DFT results

Compound; Symmetry; System; Functional; Remark; Result
Au₆GeBi₂; #164; -; MVS; -; average DOS within approximately ±0.2 eV of the Fermi level 0.270 states/eV per atom
Li₂GeS₃; #44; -; DD-RSH-CAM; -; median of the energy distribution of optical transitions 8.156 eV
Sn₂Tl₂S₃; #15; In-on-Sn substitution, 1 in 8; r²SCAN; -; "net magnetic moment of the simulation cell (spin only) 1 Bohr magnetons; maximum atom-resolved spin moment 0.193 Bohr magnetons"
InTeS; Cmcm; (110) surface, 11.3 Å film; HSE12s+SOC; doubtful: it includes the strain energy of another functional's geometry; surface energy per unit area 0.48 J/m^2
ordered IrIn₀.₂Al₀.₈; #123; (110) surface plane, 8.4 Å film; PET-MAD-S 1.6 (machine-learned potential); -; surface energy per unit area 2.09 J/m^2
SnRbCsBr₆; #216; -; GW (G0W0@PBEsol); -; calculated band gap Eg 3.07 eV
tetragonal TaAgO₃; -; (101) surface plane, 8.0 Å film; r²SCAN; -; calculated minimum vertical band gap 2.801 eV
Ba2CaPd3O6; Fmmm; Sr substituting for Ba (8-fold site), 12.5% Sr; HSE; -; "calculated largest energy gap near the Fermi level 3.086 eV; calculated energy separation between the highest filled and lowest empty states 3.086 eV"